DFT results

formula & space group & method & result \\
\hline
CsRb$_3$I$_8$ (cesium rubidium iodide) & Cm & GGA-PBEsol & elastic-constant Debye temperature T$_D$ 79.13 K \\
intermetallic NiCu$_2$Al & P4/mmm & LDA & compression modulus 189 GPa \\